First-principles data

compound; space group; case; theory; result
ScSb2Se2S2Br; C2/m, #12; -1% [010] uniaxial strain; r2SCAN+D3(BJ); "first-shell Se bond distance (max.) 2.706 Å; mean lateral strain ε_lat 0.432 %"
ZnCdSSe; Cm, #8; pressure: 1 GPa; r²SCAN; "first-shell Se bond distance (max.) 2.643 Å; relative volume variation -1.530 %"
CdZn3Se2Te2; Pm, #6; -2.4% equibiaxial strain in (010); HSE; "first-shell Se bond distance (max.) 2.644 Å; strain along the (010) plane normal 1.978 %"
Mg3ZnSe4; Amm2, #38; -2% equibiaxial strain in (010); r²SCAN; "first-shell Se bond distance (max.) 2.603 Å; strain along the (010) plane normal 2.134 %"
SbSeCl; C2/m, #12; +2% equibiaxial strain in (100); HSE06+D3; first-shell Se bond distance (max.) 2.781 Å
ScGeSe3; Cmc2_1, #36; -; r2SCAN+rVV10; first-shell Se bond distance (max.) 3.039 Å
Y6C3Se2S; C2/m, #12; +0.5% equibiaxial strain in (001); r²SCAN; "first-shell Se bond distance (max.) 2.910 Å; strain along the (001) plane normal -0.270 %"
FrAgCu2Se2; C2/m, #12; -1% equibiaxial strain in (010); r²SCAN; first-shell Se bond distance (max.) 2.531 Å
In4HgSeTe2; P2/m; at 2 GPa; r²SCAN; "first-shell Se bond distance (max.) 2.942 Å; relative volume variation -4.294 %"
Ca6S5Se; C2/m, #12; pressure: 8 GPa; r²SCAN; "first-shell Se bond distance (max.) 2.812 Å; relative volume variation -10.18 %"
Mg5SSe4; Immm, #71; +2.4% [010] uniaxial strain; r²SCAN; "first-shell Se bond distance (max.) 2.773 Å; mean lateral strain ε_lat -0.521 %"
Cs4Cu4Te3Se; Cm, #8; -4.5% [100] uniaxial strain; r²SCAN; "first-shell Se bond distance (max.) 2.270 Å; mean lateral strain ε_lat 1.402 %"
Pb4SnS3Se2; Imm2, #44; -; r²SCAN; first-shell Se bond distance (max.) 3.085 Å
Pb2Sn2SSe3; Pmm2, #25; -0.75% [010] uniaxial strain; r²SCAN; "first-shell Se bond distance (max.) 3.226 Å; mean lateral strain ε_lat 0.049 %"
Pb3SeTe2; Immm, #71; -; HSE; first-shell Se bond distance (max.) 3.210 Å
BeInAlTeSe3; P1, #1; pressure: 3 GPa; r²SCAN; "first-shell Se bond distance (max.) 2.589 Å; relative volume variation -5.926 %"
NaCuSe; Cmcm, #63; pressure: 4 GPa; r²SCAN; "first-shell Se bond distance (max.) 2.262 Å; relative volume variation -11.37 %"
Mg2Cd3S4Se; Imm2, #44; +1.5% equibiaxial strain in (001); r²SCAN; "first-shell Se bond distance (max.) 2.641 Å; strain along the (001) plane normal -2.302 %"
CdBe2S2Se; Imm2; -0.8% uniaxial strain along [100]; r²SCAN; "first-shell Se bond distance (max.) 2.240 Å; mean lateral strain ε_lat 0.172 %"
CsCuSe; Cmcm; +1.2% uniaxial strain along [100]; r²SCAN; "first-shell Se bond distance (max.) 2.268 Å; mean lateral strain ε_lat -0.294 %"
AgGaSe2O8; C2/m, #12; -3% equibiaxial strain in (001); r²SCAN; "first-shell Se bond distance (max.) 1.660 Å; strain along the (001) plane normal 2.492 %"
Sc3BiSeTe5; Cm, #8; -2% equibiaxial strain in (100); r2SCAN+rVV10; "first-shell Se bond distance (max.) 3.310 Å; strain along the (100) plane normal 1.438 %"
NaLiZrSe3; C2/m, #12; -0.8% equibiaxial strain in (001); HSE; "first-shell Se bond distance (max.) 2.943 Å; strain along the (001) plane normal 0.484 %"
TiSn3Se8; P2/m, #10; +1.2% [100] uniaxial strain; r2SCAN+D3(BJ); "first-shell Se bond distance (max.) 2.755 Å; mean lateral strain ε_lat -0.407 %"
Mg8SeSTe6; Pm, #6; +1% [010] uniaxial strain; HSE; "first-shell Se bond distance (max.) 2.591 Å; mean lateral strain ε_lat -0.344 %"
Ge2BiSbSe5; Cm; +0.5% uniaxial strain along [100]; r²SCAN; first-shell Se bond distance (max.) 3.462 Å
Cs2KCo3Se6; C2/m, #12; +2.4% equibiaxial strain in (100); HSE; "first-shell Se bond distance (max.) 2.513 Å; strain along the (100) plane normal -2.091 %"
Mo2SSe2Te; Pm; +2% biaxial strain in the (001) plane; HSE06+D3; "first-shell Se bond distance (max.) 2.534 Å; strain along the (001) plane normal -1.208 %"
CdZn4Se4Te; Imm2, #44; pressure: 2 GPa; HSE; "first-shell Se bond distance (max.) 2.615 Å; relative volume variation -3.245 %"
scandium(III) selenide; Pnma, #62; +3% equibiaxial strain in (001); HSE; "first-shell Se bond distance (max.) 3.087 Å; strain along the (001) plane normal -2.683 %"
Sr2GeSe4; Ama2, #40; -; r²SCAN; first-shell Se bond distance (max.) 2.379 Å
MgGa2Se3Te; P1, #1; +0.75% [010] uniaxial strain; r²SCAN; "first-shell Se bond distance (max.) 2.601 Å; mean lateral strain ε_lat -0.237 %"